{"formula": "ScTiFe4 intermetallic", "sg": "F-43m", "case": "(100) face, terminated by half a plane of Sc, with 2 Fe beneath", "xc": "r2SCAN", "work function φ [eV]": 3.56}